According to DFT-r2SCAN, Rh3In2Pb (P6/mmm) has a density of 10.30 g/cm³, an energy above competing phases of 64 meV/atom and a states at Fermi level of 0.42 per eV per atom.

At the DFT-r2SCAN level, Ca2Co4GaP3 (Amm2) shows a bulk modulus of 89 GPa.

At the r2SCAN+U level, Li2CrCl2F2 (Fdd2) shows a volume of 16.0 Å³/atom.

At the r2SCAN+U level, K3Co3GeO8 (P-4) (remark: the magnetic order is undecided) shows a largest atomic moment of 2.78 μB and a magnetisation of 0.20 T.